Ba0.25Sr0.75MoO4 (I4_1/a, #88), statistically disordered mixed crystal
functional: HSE06
band gap from the valence band maximum to the conduction band edge near k = (0.38, 0.36, 1): 5.54 eV

Ba2Sn0.5Zr0.5O4 (I4/mmm, #139), statistically disordered mixed crystal
functional: HSE06
E_g to the CB edge at Γ: 5.07 eV

InGaSe (50% In) (P6_3/mmc, #194), statistically disordered mixed crystal
functional: HSE06
band gap from the valence band maximum to the conduction band edge at M: 1.68 eV

Sb2S2.25Se0.75 (Pnma), random alloy
functional: HSE06
E_g to the CB edge at the BZ-boundary k-point (0.5, 0, 0): 1.94 eV
band gap from the valence band maximum to the conduction band edge near k = (0.04, 0.28, 0.01): 2.01 eV

Mo0.629W0.371Se2 (R3m, #160), statistically disordered mixed crystal
functional: HSE06
band gap from the valence band maximum to the conduction band edge near k = (0.33, 0.33, 0.25): 1.56 eV

CuB(S0.625Se0.375)2 (I-42d, #122), statistically disordered mixed crystal
functional: HSE06
band gap from the valence band maximum to the conduction band edge near k = (0.23, 0, 1): 2.81 eV
band gap from the valence band maximum to the conduction band edge near k = (0.63, 0, 0): 2.94 eV

(Bi0.7335As0.2665)2Te3 (R-3m, #166), statistically disordered mixed crystal
functional: HSE06
band gap from the valence band maximum to the conduction band edge near k = (0, 0.13, 1.23): 1.03 eV
E_g to the CB edge at the BZ-boundary k-point (0.5, 0, 0.5): 1.09 eV
band gap from the valence band maximum to the conduction band edge near k = (0.13, 0.13, 0): 1.19 eV

C0.969Si0.031 (Fd-3m, #227), statistically disordered mixed crystal
functional: HSE06
band gap from the valence band maximum to the conduction band edge near k = (0.86, 0, 0): 4.93 eV